Computed values

compound	system	functional	remark	result
α-cristobalite SiO2(101) surface with 4.9 NH2 groups per nm²	etch step (*O)3SiF + HF(g) + HF(g) → (*O)2SiF2 + *OH + HF(g) (HF breaking the Si-O back bond, with a second HF as the proton's relay), simulation cell of 1.63 nm²	HSE06-D3(BJ)//r2SCAN+rVV10 with a CCSD(T) cluster correction	r2SCAN+rVV10 missed its lab check on barriers; a better way to the gas may need less; the surface is metastable, as it has a lower form	overall Ea (max. rise from any state to a later one, incl. desorption) 1.49 eV
(0001) face of 4H-SiC with one hydrogen atom bonded to every surface silicon atom	etch step (*C)3Si• + CCl4(g) → (*C)3SiCl + CCl3(g) (the dangling bond taking Cl from CCl4), simulation cell of 0.98 nm²	HSE06-D3(BJ)//r2SCAN+rVV10 with a ωB97M-V cluster correction	r2SCAN+rVV10 missed its lab check on barriers; no saddle was found; on the hexagonally stacked one of this polytype's two terraces; semilocal DFT tends to lower or remove radicals' barriers	overall Ea (max. rise from any state to a later one, incl. desorption) 0.35 eV
inward diffusion of F at the N-terminated ε-TaN(10-11) surface	the most weakly bound atom of an adsorbed layer of 4.8 F atoms/nm² (4 per cell), with the others left on the surface, from its most stable site on the surface to that up to 2.15 Å deep	BEEF-vdW on rescaled rev-vdW-DF2 geometries	not checked against measurements; the saddle leads to a state with a displaced host atom	overall energy barrier without zero-point correction 4.30 eV
amorphous HfO2 with 6.7 F per nm²	ligand transfer F* + SiCl(CH3)3 → Cl* + SiF(CH3)3, which hands Cl to a top Hf atom (originally bonded to 5 F and 1 O), 1.19 nm² cell	rev-vdW-DF2//r2SCAN+rVV10	r2SCAN+rVV10 missed its lab check on barriers; a more strongly bound state lies off this path; one patch of a glass that a learned potential made; the barrier may be largely the molecule's release from another site; the surface is metastable, as it has a lower form	overall activation barrier including product desorption (maximum energy increase from any state to a subsequent one) 0.98 eV
W(110) with 0.9×10¹⁴ cm⁻² Cl adsorbed on the terrace	etch step *WO + *Cl → WOCl(g) (the W is an adatom, and takes Cl from the terrace), surface area of 1.13 nm² per cell	RPBE//r2SCAN+rVV10	not checked against measurements; a higher saddle may lie on the way; the open-shell product is less sure; the saddle may be that of another motion	overall activation barrier including product desorption (maximum energy increase from any state to a subsequent one) 5.30 eV
fluorinated α-Al2O3(0001), with 15.3 F per nm²	ligand transfer F* + Al(CH3)3 → CH3* + AlF(CH3)2, which hands CH3 to a top Al atom (originally bonded to 3 O and 3 F; already with 1 CH3 in place of as many F), 1.37 nm² cell	ωB97M-V//r2SCAN+rVV10	r2SCAN+rVV10 missed its lab check on barriers; a surface atom is also pulled from its site; other bonds change too; the product has a lower form	overall activation barrier including product desorption (maximum energy increase from any state to a subsequent one) 3.19 eV
Si(100)-(2×1), NH2 + H on every dimer, non-alternating (all NH2 on the same side of the dimer row)	reaction N-H* + HfCl4 → N-HfCl3* + HCl (first ligand exchange), A = 1.18 nm² per surface cell	r2SCAN+rVV10	this method missed its lab check on barriers; a higher saddle may lie on the way; the path ends above the lowest product, and the step's own rise may be far lower	effective energy barrier including the desorption step (largest climb from any state to any later state) 2.28 eV
surface-fluorinated wurtzite ZnO(10-10), θ(F) = 11.9 nm⁻²	ligand transfer F* + SiCl2(CH3)2 → Cl* + SiFCl(CH3)2, which hands Cl to a top Zn atom (originally bonded to 4 F and 1 O), surface area of 1.34 nm² per cell	HSE06-D3(BJ)//r2SCAN+rVV10	r2SCAN+rVV10 missed its lab check on barriers; a higher saddle may lie on the way; a more strongly bound state lies off this path; the surface is metastable, as it has a lower form	overall activation barrier including product desorption (maximum energy increase from any state to a subsequent one) 0.63 eV
O out-diffusion at the Si-terminated C49-TiSi2(021) surface	axes a < c < b, the most weakly bound atom of an adsorbed layer of 4.9 O atoms/nm² (4 per cell), with the others left on the surface, from its most stable site 2.37 to 4.73 Å deep to that up to 2.37 Å deep	RPBE on rescaled rev-vdW-DF2 geometries	not checked against measurements; the real surface would probably be partly covered by its own adatoms	overall energy barrier without zero-point correction 0.57 eV
inward diffusion of B at the Sc-terminated ScSi(010) surface	axes c < a < b, 1.7 B atoms/nm², from its most stable site on the surface to that up to 2.15 Å deep	RPBE on rescaled rev-vdW-DF2 geometries	not checked against measurements	overall energy barrier without zero-point correction 0.48 eV
migration of the P atom deeper into ZrSi2 at its Si-terminated (021) surface	axes c < a < b, 1.6 P atoms/nm², from the most stable surface site to the most stable site within 2.58 Å below the surface	r2SCAN+rVV10 on rescaled rev-vdW-DF2 geometries	not checked against measurements; the saddle leads to a state with a displaced host atom	overall energy barrier without zero-point correction 4.26 eV
inward diffusion of H at the Ru(10-10) surface	the most weakly bound atom of an adsorbed layer of 14.4 H atoms/nm² (10 per cell), with the others left on the surface, from its most stable site on the surface to that up to 2.15 Å deep	r2SCAN+rVV10 on rescaled rev-vdW-DF2 geometries	not checked against measurements; the saddle leads to a state with another adatom moved	overall energy barrier without zero-point correction 1.20 eV
outward N diffusion at Al3Ti(110) (Al-terminated)	5.7 N/nm² adlayer (4/cell), weakest-bound atom, 2.15–5 Å deep → subsurface ≤ 2.15 Å deep, most stable site of each range, rest on the surface	RPBE on rescaled rev-vdW-DF2 geometries	not checked against measurements; a lower route may have been missed	overall energy barrier without zero-point correction 0.83 eV
HfF4(100)	ligand transfer F* + Al(CH3)3 → CH3* + AlF(CH3)2, which hands CH3 to a top Hf atom (originally bonded to 6 F; already with 1 CH3 in place of as many F), 1.52 nm² cell	RPBE//r2SCAN+rVV10	r2SCAN+rVV10 missed its lab check on barriers; a higher saddle may lie on the way; a lower path may exist; a more strongly bound state lies off this path; the product has a lower form; the saddle may be that of another motion	overall activation barrier including product desorption (maximum energy increase from any state to a subsequent one) 1.05 eV
AlN(0001), with three F for every four top Al atoms	etch step *AlF2 + *N + HF(g) + H2O(g) → *AlF2-F + *N-H + H2O(g) (HF splitting its H-F bond over AlF2 and N, with H2O as the proton's relay), 1.00 nm² cell	HSE06-D3(BJ)//r2SCAN+rVV10	not checked against measurements; a barrierless path may exist; a higher saddle may lie on the way; a lower path may exist; other bonds change too; the polar slab has an unscreened field; the saddle covers only a later part of the step	overall Ea (max. rise from any state to a later one, incl. desorption) 3.86 eV
inward migration of atomic boron at the (100) surface of rhodium	B coverage 1.7 atoms/nm², from the most stable surface site to the most stable subsurface site up to 2.15 Å deep	BEEF-vdW on rescaled rev-vdW-DF2 geometries	not checked against measurements	overall energy barrier without zero-point correction 1.17 eV
GaF3(01-12) at its fivefold site	ligand transfer F* + Al(C2H5)3 → C2H5* + AlF(C2H5)2, which hands C2H5 to a top Ga atom (originally bonded to 5 F), 2.01 nm² cell	r2SCAN+rVV10	this method missed its lab check on barriers; a lower path may exist; a more strongly bound state lies off this path	overall activation barrier including product desorption (maximum energy increase from any state to a subsequent one) 2.29 eV
N diffusion in Mo toward the stepped (321) surface	5.4 N/nm² adlayer (3/cell), weakest-bound atom, 2.15–4.3 Å deep → subsurface ≤ 2.15 Å deep, most stable site of each range, rest on the surface	rev-vdW-DF2	not checked against measurements; a whole plane shifted sideways, so it may depend on the slab's size	overall energy barrier without zero-point correction 1.13 eV; ZPE correction to the activation energy -0.02 eV; rate prefactor ν at 300 °C 7.2e+12 s⁻¹
beta-ZrF4 (100)	ligand transfer F* + Al(CH3)3 → CH3* + AlF(CH3)2, which hands CH3 to a top Zr atom (originally bonded to 6 F; already with 1 CH3 in place of as many F), surface area of 1.54 nm² per cell	r2SCAN+rVV10	this method missed its lab check on barriers; a lower path may exist; a more strongly bound state lies off this path; the product has a lower form	overall activation barrier including product desorption (maximum energy increase from any state to a subsequent one) 2.07 eV
amorphous InGaZnO4 with 6.9 OH groups per square nanometer	reaction O-WCl4* + H2O → O-WCl3(OH)* + HCl (co-reactant's ligand exchange; following O-H* + WCl5 → O-WCl4* + HCl; the grafted W is bonded to one O and one OH of the surface), A = 1.16 nm² per surface cell	RPBE//r2SCAN+rVV10	r2SCAN+rVV10 missed its lab check on barriers; a higher saddle may lie on the way; a lower path may exist; charge probably enters the slab's conduction band, so it's sensitive to the k-mesh and method; one patch of a glass that a learned potential made; other bonds change too; the barrier may be largely the molecule's release from another site; the reference surface relaxed to a lower form; the starting fragment isn't quite the equation's	effective energy barrier including the desorption step (largest climb from any state to any later state) 1.27 eV
ScF3(100) surface at a six-coordinate site	ligand transfer F* + Hacac → acac* + HF, which hands acac to a top Sc atom (originally bonded to 6 F), surface area of 1.62 nm² per cell	HSE06-D3(BJ)//r2SCAN+rVV10	r2SCAN+rVV10 missed its lab check on barriers; a higher saddle may lie on the way; a lower path may exist; a more strongly bound state lies off this path; the barrier may be largely the molecule's release from another site; the saddle covers only part of the step	overall activation barrier including product desorption (maximum energy increase from any state to a subsequent one) 0.89 eV
N diffusion into the Si/Ti-terminated TiSi(210) surface	axes b < c < a, 1.0 N atoms/nm², from its most stable site up to 2.15 Å deep to that 2.15 to 4.3 Å deep	rev-vdW-DF2	not checked against measurements	overall energy barrier without zero-point correction 1.49 eV; ZPE correction to the activation energy -0.01 eV; rate prefactor ν at 300 °C 6.5e+12 s⁻¹